Simulation summary

With r2SCAN, we obtain for a neutral Zn interstitial in CaPt2ZnSi (space group P4/nmm) (30-atom cell, from the pure elements) an E$_{f}$ of 1.9 eV.
With PBEsol, we obtain for a (10$\bar{1}$0)-oriented film of SnSc$_{2}$MgO$_{6}$ (about 9 Å thick (on the ordered crystal's own axes), with Al for the outermost Sc) a theoretical band gap of 1.0 eV.
With HSE06, we obtain for tetragonal Ni$_{3}$RuY$_{4}$ (space group P4/mmm, #123) a N(E) within ~0.2 eV of E$_{F}$ of 0.435 states/eV per atom.
Calculations on the (100) surface of Pt4Cu5 (space group I4/mmm) (11.8 Å film) with PET-OMat-S (machine-learned potential) yield a specific surface energy of 1.9 J/m2.